Q: What does GGA-PBEsol give for TiHfCSi [R3m]?
A: The ΔE$_{f}$ is -0.76 eV per atom.

Q: What does r2SCAN meta-GGA give for InZnAsSe [R3m]?
A: The ΔE$_{f}$ is -0.57 eV per atom.

Task: estimate the AM05 result for PbMg4Se2Te3 [I-4m2] (remark: doubtful: it includes the strain energy of another functional's geometry).
Answer: ΔE$_{f}$ -0.79 eV per atom

Q: What does r2SCAN meta-GGA give for Ga$_{5}$N$_{3}$PAs [Imm2]?
A: The ΔE$_{f}$ is -0.36 eV per atom.

Task: estimate the DFT-LDA result for ZnSc2SnO6 [R3] (remark: doubtful: it includes the strain energy of another functional's geometry).
Answer: ΔE$_{f}$ -2.85 eV per atom

Q: What does r2SCAN meta-GGA give for Ru3B2 [Imma] (remark: doubtful: it includes the strain energy of another functional's geometry)?
A: The ΔE$_{f}$ is -0.07 eV per atom.

Task: estimate the rev-vdW-DF2 result for WSbBi [I4/mmm].
Answer: ΔE$_{f}$ 0.21 eV per atom

Q: What does HSE06 hybrid DFT give for In$_{2}$Al$_{2}$SbTe$_{3}$ [Imm2] (remark: doubtful: it includes the strain energy of another functional's geometry)?
A: The ΔE$_{f}$ is -0.24 eV per atom.

Q: What does MACE-MPA-0 (machine-learned potential) give for W$_{2}$NbS$_{5}$Se [P3m1] (remark: doubtful: it includes the strain energy of another functional's geometry)?
A: The ΔE$_{f}$ is -0.63 eV per atom.

Task: estimate the PET-OMat-S (machine-learned potential) result for Cr$_{2}$Nb$_{5}$ [R$\bar{3}$m].
Answer: ΔE$_{f}$ 0.08 eV per atom

Q: What does GGA-PBEsol give for NaNdSe2 [R-3m]?
A: The ΔE$_{f}$ is -1.64 eV per atom.

Task: estimate the r2SCAN meta-GGA result for Ti2TaW6 [C2/m].
Answer: ΔE$_{f}$ -0.06 eV per atom

Q: What does r2SCAN+D3(BJ)-ATM+SOC give for C$_{14}$H$_{4}$I$_{6}$N$_{4}$ [P$\bar{1}$]?
A: The ΔE$_{f}$ is 0.11 eV per atom.

Q: What does DFT-LDA give for C$_{2}$H$_{7}$N$_{3}$S$_{2}$ [P$\bar{1}$] (remark: doubtful: it includes the strain energy of another functional's geometry)?
A: The ΔE$_{f}$ is -0.18 eV per atom.

Q: What does GGA-PBEsol give for PbNb$_{2}$O$_{6}$ [C2/c]?
A: The ΔE$_{f}$ is -2.48 eV per atom.

Q: What does GGA-PBEsol give for ScZn5 [P6/mmm]?
A: The ΔE$_{f}$ is -0.23 eV per atom.

Q: What does rev-vdW-DF2 give for InB$_{4}$P$_{3}$Sb$_{2}$ [R3m]?
A: The ΔE$_{f}$ is 0.18 eV per atom.

Q: What does SevenNet-l3i5 (machine-learned potential) give for Co$_{5}$Si$_{3}$ [Cmmm]?
A: The ΔE$_{f}$ is -0.51 eV per atom.

Q: What does r2SCAN meta-GGA give for Nb3TiGe2Sn2 [P3m1]?
A: The ΔE$_{f}$ is -0.22 eV per atom.

Task: estimate the PET-OMAD-S (machine-learned potential) result for AuPd$_{2}$Ca$_{4}$ [R$\bar{3}$m].
Answer: ΔE$_{f}$ -0.58 eV per atom

Task: estimate the r2SCAN meta-GGA result for LiLa2NbO6 [R3] (remark: doubtful).
Answer: ΔE$_{f}$ -3.37 eV per atom

Q: What does GGA-PBEsol give for Mo$_{3}$Ru [P2$_{1}$/m]?
A: The ΔE$_{f}$ is 0.22 eV per atom.

Task: estimate the r2SCAN+rVV10 result for Al$_{2}$MgCo$_{4}$Mn [Pmmm] (remark: doubtful: it includes the strain energy of another functional's geometry).
Answer: ΔE$_{f}$ -0.22 eV per atom

Task: estimate the HSE06 hybrid DFT result for CdAu$_{2}$GeS$_{4}$ [Amm2] (remark: doubtful: it includes the strain energy of another functional's geometry).
Answer: ΔE$_{f}$ -0.14 eV per atom

Q: What does SevenNet-l3i5 (machine-learned potential) give for Co3Ni5Sn4 [P3m1]?
A: The ΔE$_{f}$ is -0.06 eV per atom.

Task: estimate the GGA-PBEsol result for ordered MgS$_{0.5}$Se$_{0.5}$ [Fmmm].
Answer: ΔE$_{f}$ -1.37 eV per atom

Q: What does GGA-PBEsol give for Ag$_{4}$Cu [Immm]?
A: The ΔE$_{f}$ is 0.06 eV per atom.

Task: estimate the OFR2 result for WMoIrRh [Pmmm].
Answer: ΔE$_{f}$ -0.25 eV per atom

Task: estimate the DFT-LDA result for Y$_{2}$BaS$_{2}$ [I4/mmm].
Answer: ΔE$_{f}$ -1.57 eV per atom

Q: What does HSE06 hybrid DFT give for BiBaK [P$\bar{6}$2m]?
A: The ΔE$_{f}$ is -0.80 eV per atom.

Q: What does PBEsol+D3 give for In5P2Bi2Sb [C2] (remark: doubtful: it includes the strain energy of another functional's geometry)?
A: The ΔE$_{f}$ is -0.04 eV per atom.

Q: What does optB88-vdW give for Ru$_{5}$NbSi$_{4}$ [P4/mmm] (remark: doubtful: it includes the strain energy of another functional's geometry)?
A: The ΔE$_{f}$ is -0.39 eV per atom.